Simulation summary

Crystal	Method	Hf-H distance in the transition state (breaking bond) [Å]	Magnitude of the transition state's imaginary frequency (rigid slab) [cm-1]	Net Bader charge on the adsorbate in the transition state [e]	Zero-point correction to the forward barrier [eV]
reaction HfH(NH2)CpCl2* → Hf(NH2)CpCl2* + H* on Hf/N-terminated HfN(100)	rev-vdW-DF2	3.05	392	-1.20	-0.07